At the r²SCAN level, tin (space group I4_1/amd) (β-tin-type (A5) structure, tensile loading along [110] with all remaining stresses relaxed to zero) shows a transverse strain perpendicular to the loading direction and to [001] at 15% tensile strain of -6.0 %. At the HISS level, a vanadium atom occupying a Si lattice site next to a C vacancy defect in 4H-silicon carbide (space group P6_3mc) (on the hexagonal C and hexagonal Si sites, magnetic moment 1 μB in the +2 charge state and 2 μB in the +1 state, metastable configuration at charge +2) (remark: such values missed their lab check) shows a PL band width W(0 K) for electron capture by the +2 state of 0.39 eV. According to ωB97X-D3(BJ), a ligand-exchange intermediate for ScCl3(g) + In(CH3)3(g) → Sc(CH3)Cl2(g) + In(CH3)2Cl(g) (singlet state, old and new bonds both present) has a S − S(separated reactants) at 298 K and 1 bar of -179.3 J/(mol K) and a sum of Hirshfeld charges on the atoms of the first reactant of -0.18 e. According to G0W0@ωB97X-D3(BJ)//ωB97X-D3(BJ), gaseous La(OH)2 (name: dihydroxolanthanum) (remark: not checked against measurements) has an ionization energy of occupied level 1, counted from the highest, degenerate levels grouped of 5.2 eV, an ionization energy of occupied level 2, counted from the highest, degenerate levels grouped of 10.9 eV, an ionization energy of occupied level 3, counted from the highest, degenerate levels grouped of 11.1 eV, an ionization energy of occupied level 4, counted from the highest, degenerate levels grouped of 14.7 eV, an ionization energy of occupied level 5, counted from the highest, degenerate levels grouped of 15.4 eV and an ionization energy of occupied level 6, counted from the highest, degenerate levels grouped of 25.0 eV. According to RPBE, Pt at the Σ11 (113)[1-10] symmetric tilt grain boundary in fcc Cu (one solute atom per 0.85 nm²) (remark: only its sign in r2SCAN was checked against measurements) has a change in ideal work of separation per segregant atom, Rice-Wang thermodynamic model, segregant at its most favourable site on either fracture surface (negative if embrittling) of 0.09 eV. According to LDA, Zn- and W-codoped o-Hf0.5Zr0.5O2 (Pca2₁), Zn at 3.12% and W at 3.12% of the cation sublattice (fully relaxed (zero stress), one Hf15Zr15ZnWO64 SQS realization, single ferroelectric domain, Voigt axes 1 ∥ long lattice vector and 3 ∥ P counted from fluorite) (remark: not checked against measurements) has a C11 of 392 GPa, a C22 of 392 GPa, a C33 of 375 GPa, a C23 of 133 GPa, a C13 of 124 GPa and a C12 of 159 GPa. According to HSE06//r²SCAN+rVV10, the reaction NH2(surface) + HCl(g) → Cl(surface) + NH3(g) on β-Si3N4(10-10) with 4.5 NH2 and 4.5 NH per nm², after replacing 3.0 NH2 per nm² by Cl (1.32 nm² supercell) (remark: not checked against measurements) has a mean energy of reaction for building up this coverage from zero of -0.23 eV and a mean ΔE_rxn from 1.5 nm⁻² up to this coverage of -0.15 eV. At the HSE06 level, a Ca atom occupying a Ga lattice site next to a H interstitial (Ca_Ga–H_i) in gallium(III) nitride (charge +1, spin 1/2, about C1 symmetry, nucleus: N with 4 Ga at 1.92 to 1.96 Å, 2.92 Å from the atom with the most spin) shows an integrated p spin density inside the atomic PAW sphere of 0.049 electrons.